At the r²SCAN level, IrAl3 (P63/mmc) (Na3As-type structure, in shear on (01-10) along [2-1-10], other stresses relaxed) shows a distance between the Ir-Al neighbours that the load stretches most (at 17.5% shear strain) of 3.254 Å, a distance between the Ir-Al neighbours that the load stretches most (at 21% shear strain) of 3.359 Å and a distance between the Ir-Al neighbours that the load stretches most (at 21.9% shear strain) of 3.389 Å.